Computed values

TiAuCu2 in P4/mmm, (110) surface, 4.5 Å film | BLYP (remark: doubtful: it includes the strain energy of another functional's geometry) | γ_surf 1.0 J/m^2
Fe3Sn(0001) in P63/mmc, No. 194, 8.5 Å film | MACE-MPA-0 (machine-learned potential) | γ_surf 1.4 J/m^2
ScSn3(0001) in P63/mmc, No. 194, 5.6 Å film | PBEsol | γ_surf 0.5 J/m^2
GaAlN2(11-20) in R3m, No. 160, 4.7 Å film | WC (remark: doubtful: it includes the strain energy of another functional's geometry) | γ_surf 2.3 J/m^2
trigonal tellurium(10-11), 9.6 Å film | PBEsol | γ_surf 0.2 J/m^2
Zn4S3Se(11-20) in P3m1, No. 156, 3.8 Å film | PET-OMAD-S (machine-learned potential) | γ_surf 0.4 J/m^2
MnP-type nickel monosilicide(100), 7.7 Å film | PBE (remark: doubtful: it includes the strain energy of another functional's geometry) | γ_surf 2.1 J/m^2
B1 rubidium hydride(110), 8.4 Å film | PBE (remark: doubtful: it includes the strain energy of another functional's geometry) | γ_surf 0.2 J/m^2
IrCoSi2(100) in P21, No. 4, 13.7 Å film | PET-OMat-S (machine-learned potential) | γ_surf 1.9 J/m^2
wurtzite magnesium telluride(10-10) in P63mc, No. 186, 11.9 Å film | PBE | γ_surf 0.3 J/m^2
monoclinic copper germanium sulfide(010), 16.7 Å film | PET-MAD-S 1.6 (machine-learned potential) | γ_surf 0.5 J/m^2
MgSc2Al in Fm-3m, (110) surface, 9.7 Å film | SevenNet-l3i5 (machine-learned potential) | γ_surf 0.9 J/m^2
rubidium germanium chloride (RbGeCl3) in P21/m, No. 11, (100) face, 16.4 Å film | PET-OMAD-S (machine-learned potential) | γ_surf 0.1 J/m^2
rock-salt cerium monosulfide(110), 9.9 Å film | revPBE (remark: doubtful: it includes the strain energy of another functional's geometry) | γ_surf 1.1 J/m^2
ZrTa2C3(10-10) in P-3m1, No. 164, 8.3 Å film | optB88-vdW (remark: doubtful: it includes the strain energy of another functional's geometry) | γ_surf 3.9 J/m^2
orthorhombic magnesium silicon nitride(010), 16.2 Å film | PET-OMat-S+D3(BJ) (machine-learned potential) | γ_surf 2.4 J/m^2
Cu2NI(100) in C2, No. 5, 4.7 Å film | PBE+D4 | γ_surf 0.6 J/m^2
Fe2P-type Pt2Ge(10-10) in P-62m, No. 189, 5.9 Å film | PBEsol | γ_surf 1.6 J/m^2
LiNiOS(11-20) in R3m, No. 160, 6.1 Å film | PBE | γ_surf 0.8 J/m^2
Ga3P2As(010) in Imm2, No. 44, 11.8 Å film | PET-OMat-S (machine-learned potential) | γ_surf 0.7 J/m^2
AgCuZn2(110) in P4/mmm, No. 123, 4.3 Å film | PBE | γ_surf 0.9 J/m^2
Mg2CdHg2S5(100) in I-4m2, No. 119, 6.1 Å film | LDA (remark: doubtful: the cells may differ in a second way, such as a distortion that only some of them made, so their differences needn't come from the stated change) | γ_surf 0.6 J/m^2
wurtzite zinc selenide(10-10), 3.5 Å film | PBE | γ_surf 0.2 J/m^2; vs experimental value: ZnSe (F-43m): surface energy 0.6 J/m² ((110) face, fracture energy, fracture experiments)
Pb4S2SeTe(100) in C2/m, No. 12, 21.1 Å film | PBE (remark: doubtful: it includes the strain energy of another functional's geometry) | γ_surf 0.4 J/m^2
zinc metasilicate (ZnSiO3) in C2/m, No. 12, (100) face, 17.8 Å film | MACE-MPA-0 (machine-learned potential) | γ_surf 1.4 J/m^2
LiNbO3-type magnesium metasilicate(11-20), 4.9 Å film | PET-OMat-S (machine-learned potential) | γ_surf 1.0 J/m^2
TaNbSb2(010) in Imm2, No. 44, 5.6 Å film | PBE | γ_surf 1.5 J/m^2
cubic tin dioxide(001) in Pa-3, No. 205, 5.1 Å film | rigid-ion Morse (force field) | γ_surf 2.1 J/m^2
Al5AsSb4(11-20) in R3m, No. 160, 6.4 Å film | PBE+D3(BJ) (remark: doubtful: it includes the strain energy of another functional's geometry) | γ_surf 0.8 J/m^2
B33 ZrNi in Cmcm, (110) surface, 12.5 Å film | PBEsol (remark: doubtful: it includes the strain energy of another functional's geometry) | γ_surf 2.2 J/m^2
eta-AuSn4(001) in Ccce, No. 68, 6.5 Å film | PBEsol | γ_surf 0.6 J/m^2
defect stannite zinc indium selenide(101), 10.2 Å film | PBE+D3 (remark: doubtful: it includes the strain energy of another functional's geometry) | γ_surf 0.6 J/m^2